In3GeO6 (Cmc21) by DFT-r2SCAN -> volume-normalised absorption cross-section of a small spherical particle in water over 400–700 nm 3.6 μm²/μm³, volume-normalised absorption cross-section of a small spherical particle in water over 700–1350 nm 38 μm²/μm³